Compound & Case & Method & Remark & Result \\
\hline
OH/H-terminated Si(100)-(2×1) (one of each per dimer, all OH on the same side of the dimer row) & N atom (bonded to 2 C and Hf; one of 4 alike) of intact adsorbed Hf(NEtMe)4, surface coverage 0.42 nm⁻² & PBEsol ΔSCF on r2SCAN+rVV10 geometries & its lab check passed, but had no case like this; the surface is metastable, as it has a lower form; at best metastable, as a reacted form is lower & N 1s BE (vs. E$_{vac}$ of the adsorbate-free surface, one-point calibration to experiment) 402.52 eV \\
β-Si$_{3}$N$_{4}$ & Hf–Ge defect pair ($\mathrm{Hf_{Si}}$–$\mathrm{Ge_{Si}}$), net magnetization 0 μB (q = 0), 1 μB (q = -1) & DD-r2SCAN & one charge is never the lowest (negative U); the pair isn't bound at some charges; such values missed their lab check & energy released on relaxing charge state 0 from the equilibrium geometry of charge state -1 to its own 1.17 eV; HR factor, q = 0, starting at the q = -1 geometry 27; effective vibrational energy ħΩ of the charge 0 state along the 0/-1 configuration coordinate 38 meV; energy released on relaxing charge state -1 from the equilibrium geometry of charge state 0 to its own 0.94 eV; HR factor, q = -1, starting at the q = 0 geometry 23; effective vibrational energy ħΩ of the charge -1 state along the 0/-1 configuration coordinate 35 meV \\
cuprite (Cu$_{2}$O) & vacancy–Cl defect pair ($\mathrm{Vac_{O}}$–$\mathrm{Cl_{O}}$), lowest formation energy configuration for each q & HSEsol & not checked against measurements & (0/−) level relative to the valence band maximum 1.39 eV; pressure coefficient of the energy separation from the VBM up to the (0/-1) level -14 meV/GPa; pressure coefficient of E$_{C}$ − ε(0/-1) 37 meV/GPa \\
amorphous InGaZnO_x (In/Ga/Zn molar ratio 2/1/2) & O atom (of a hydroxyl; neighbours In at 2.07 Å (which has 6 O), In at 2.17 Å (5 O); H at 0.979 Å; 0.98 Å from the defect) at interstitial H (charge +1; as a hydroxyl; nearest metals In at 2.5 Å, In at 2.5 Å, In at 2.7 Å, Zn at 3.0 Å and In at 3.3 Å) & DFT-r2SCAN & not checked against measurements; a learned potential made the glass; without the cell's charged background, about 0.2 eV higher per unit of positive charge; with the core hole its sign may differ & O 1s binding energy shift in the initial-state approximation, relative to the O mean in the pristine film 0.40 eV; O 1s binding energy shift in the initial-state approximation, relative to the same atom without the defect 0.89 eV \\
AlN(10-10), with one OH on each top Al and one H on each top N & band of the bend of NH bonded to three Al (the higher in wavenumber of 2 such; one mode per cell) at the reacting site before the step O-H* + HfCl4 → O-HfCl3* + HCl, 0.9 nm² cell & r2SCAN+rVV10 & - & harmonic vibrational wavenumber ν̃ 986 1/cm; harmonic wavenumber after deuteration (H → D) 762 1/cm \\
pristine C54 TiSi$_{2}$(001) & C atom (bonded to 3 H and O) of intact adsorbed SiMe3(OMe), surface coverage 0.64 nm⁻² & r2SCAN ΔSCF on r2SCAN+rVV10 geometries & not checked against measurements; the thin slab distorts; the surface is metastable, as it has a lower form; at best metastable, as a reacted form is lower; a bond of the surface opens & core-level C 1s binding-energy shift (relative to C bonded to 3 H and O in gaseous SiMe3(OMe), after adding the adsorbate-free surface's work function) -1.28 eV; initial-state part of the C 1s shift (relative to C bonded to 3 H and O in gaseous SiMe3(OMe), after adding the adsorbate-free surface's work function) 1.08 eV; final-state (screening) part of the C 1s shift (relative to C bonded to 3 H and O in gaseous SiMe3(OMe), after adding the adsorbate-free surface's work function) -2.36 eV \\
monoclinic HfO$_{2}$(010) film with Mo(110) top and bottom electrodes and 5.6 × 10¹⁴ cm⁻² of extra oxygen & Hf atom (bonded to 7 O at 1.98 to 2.31 Å; bonded to the added O; 2.7 Å into the monoclinic HfO2(010) from the electrode's outer plane) at interstitial O (1.5 Å outside the electrode's outer plane) in a stack & r2SCAN ΔSCF & atoms' shifts narrowly missed their lab check; one small model of the interface; the oxide's binding energies are probably too high & Hf 4f binding-energy shift from gaseous HfF$_{4}$ (Fermi-level reference for the solid, vacuum-level reference for the gas) -9.05 eV \\
amorphous Ga$_{2}$O$_{3}$ & O atom (of a hydroxyl; neighbours Ga at 2.05 Å (which has 6 O), Ga at 2.12 Å (5 O), Ga at 2.19 Å (5 O); H at 0.979 Å; 0.98 Å from the defect) at interstitial H (charge +1; as a hydroxyl; nearest metals Ga at 2.5 Å, Ga at 2.5 Å, Ga at 2.6 Å, Ga at 2.8 Å and Ga at 2.8 Å), broadened by 1 eV, energy scale aligned to the experimental peak of ZnO & LAK with a full core hole on r2SCAN geometries & such values missed their lab check; a learned potential made the glass & O K-edge onset energy (σ = 0.25 Mb) 534.33 eV; normalized first moment of the O K-edge XAS spectrum over 528–548 eV 539.48 eV; E$_{peak}$ of the O K-edge absorption (single peak) 536.7 eV \\